DFT results

crystal & system & method & remark & XPS chemical shift of Zn 2p3/2 from the substrate component [eV] & Zn 2p3/2 initial-state shift vs. the substrate line [eV] \\
\hline
hydroxylated w-ZnO(0001) with a bridging OH coverage of 5.6 nm⁻² & surface Zn atom (bonded to H and 3 O; 1.1 Å below the adsorbate-free surface's top heavy atom) beside reacted SiH3(NiPr2) (split into C6H16NSi (on O) and H (on Zn)), surface coverage 0.92 nm⁻² & r2SCAN ΔSCF on r2SCAN+rVV10 geometries & its lab check passed, but had no case like this; the slab has an unscreened polarization field; the slab's own field lowers the top's lines by roughly 0.2 eV against the substrate's; other products may be lower & -0.01 & 0.23 \\